Simulation summary

monoclinic Sr2W2N5 (C2/m), V_N[0] center, N-rich
functional: r²SCAN
defect formation energy: 2.0 eV

trigonal Ca2Au6Sb (P-3m1), V_Ca[0] center, Ca-rich
functional: r²SCAN
defect formation energy: 3.5 eV

orthorhombic Ti3ZnN (Cmcm), V_N[0] center, N-rich
functional: r²SCAN
defect formation energy: 5.1 eV

β-quartz silica, V_Si[0] center, Si-rich
functional: r²SCAN
defect formation energy: 15.5 eV

orthorhombic Ba3MoN4 (Pbca), V_N[0] center, N-rich
functional: r²SCAN
defect formation energy: 2.9 eV

ZnInAsSe (R3m), neutral In vacancy, In-rich
functional: r2SCAN+rVV10
defect formation energy: 3.5 eV

trigonal RbLuW2O8 (P-3m1), V_W[0] center, W-rich
functional: r²SCAN
defect formation energy: 12.6 eV

Sr2PtCu (P21/m), neutral Cu vacancy, Cu-rich
functional: r²SCAN
defect formation energy: 0.2 eV

orthorhombic Ag2PbS3 (Cmc2_1), V_Ag[0] center, Ag-rich
functional: r²SCAN
defect formation energy: 0.7 eV

monoclinic Pb6Se5 (C2/m), V_Pb[0] center, Pb-rich
functional: r2SCAN+rVV10
defect formation energy: 0.2 eV

Na2TiTeO6 (R3), neutral O vacancy, O-rich
functional: r²SCAN
defect formation energy: 2.8 eV

tetragonal Sc4AsSe4 (I4/m), V_Se[0] center, Se-rich
functional: r²SCAN
defect formation energy: 4.4 eV

KLaTiO4 (P4/nmm), neutral O vacancy, O-rich
functional: r²SCAN
defect formation energy: 5.9 eV

cubic TiIrZn2 (Fm-3m), V_Zn[0] center, Zn-rich
functional: r²SCAN
defect formation energy: -1.1 eV

tetragonal SrNb4O6 (P4/mmm), V_O[0] center, O-rich
functional: r²SCAN
defect formation energy: 5.4 eV

tetragonal yttrium pyrogermanate, V_O[0] center, O-rich
functional: r²SCAN
defect formation energy: 3.8 eV